Computed values

[DFT (r2SCAN)] H6LuRh (space group R-3m, #166): volume = 8 Å³ per atom